Computed values

At the GW (G0W0@PBE) level, zinc-blende indium phosphide (space group F-43m, no. 216) shows a theoretical minimum vertical band gap of 1.288 eV. Experiment gives InP (F-43m) a band gap of 1.34 eV (zincblende, 300 K, direct).

According to LAK, Ba2O6ScTa (space group Pmm2, no. 25) ((010) biaxial strain, ε = -3%) (remark: doubtful) has an effective mass of electrons of 0.46 m₀.

At the AM05 level, CuNiTiZn (space group P4mm, no. 99) (remark: doubtful: it includes the strain energy of another functional's geometry) shows a formation energy per atom of -0.2 eV per atom.

At the r2SCAN meta-GGA level, Bi2FeO6Ru (space group R3, no. 146) shows an electronic DOS in a window of about ±0.2 eV centered on the Fermi energy of 0.499 states/eV per atom, a spin polarization around the Fermi energy of 59.99 % and a highest spin magnetic moment among all atomic sites of 3.965 μ_B.

At the DFT (PBE) level, HfSnO4 (space group P2/c) (-3.6% biaxial strain in the (010) plane) shows an effective mass of electrons of 0.46 m₀.

At the DFT (PBE) level, BaINSr (space group R3m, no. 160) shows a formation energy per atom of -1.2 eV per atom.

At the DFT (PBEsol) level, tetragonal silver niobate ((001) biaxial strain, ε = +1%) shows a lattice constant a of 5.550 angstrom, a c of 3.932 angstrom, a ρ of 6.822 g/cc, an average nearest-neighbor distance ⟨dNN⟩ of 2.089 angstrom, a minimum first-shell coordination distance d_min of O of 1.966 angstrom and a longest O bond length in the first coordination shell of 2.005 angstrom. In the lab, unstrained AgNbO3 (phase not stated) shows a density of 6.8 g/cm³ (theoretical (X-ray) density). In the lab, unstrained AgNbO3 (tetragonal P4/mbm) shows a = 5.582, c = 3.959 Å (733 K).

At the DFT (PBEsol) level, Li2N2Sn (space group P-3m1, no. 164) (uniaxially strained by +1.5% along [0001]) shows an average Poisson strain of -0.196 %.